First-principles data

Formula  Case  Method  Remark  Quadrupole coupling C_Q of ¹⁷O [MHz]
amorphous InGaZnO₄ with a low mass density of 4.75 g cm⁻³  O atom (bonded to 1 In, 1 Ga and 1 Zn at 1.88 to 2.25 Å), defect-free, quenched sample 3  HSE06 on r2SCAN geometries  such values missed their lab check; a learned potential made the glass  3.88